At the a mean-field microkinetic model on optB88-vdW//rev-vdW-DF2 (worse than guessing on published processes) level, Rh deposition on an Rh(111) substrate by thermal ALD with sequential exposures to RhH(PF$_{3}$)$_{4}$ and then NH$_{3}$ (doses: 10 Pa for 2 s then 100 Pa for 10 s, with 5 s purges) (remark: this model missed its lab check; unlimited, CVD-like growth from an endless supply of gas) shows a net GPC (Rh, 100 °C) of 3.3 atoms/nm².

According to a mean-field microkinetic model on r²SCAN+rVV10//rev-vdW-DF2 (worse than guessing on published processes), thermal ALD of RhSi on Si-terminated MnP-type RhSi(011) (axes b < a < c) from Rh(Me-amd)(CO)2, then SiHCl3, then H2 (doses: 10 Pa for 2 s then 100 Pa for 10 s then 100 Pa for 10 s, with 5 s purges, Me-amd: N,N'-dimethylacetamidinate) (remark: this model missed its lab check; growth from the precursor alone may be false; the precursor already loosens a ligand as it lands; the model has no sink for the precursor's carbon, so any that stays limits growth; no growth of RhSi, with solid Si3N4 favoured; that may be false, as this functional puts deposition too far uphill) has a net GPC (Rh, 100 °C) of 0.00 atoms/nm² and a net GPC (Si, 100 °C) of 0.00 atoms/nm².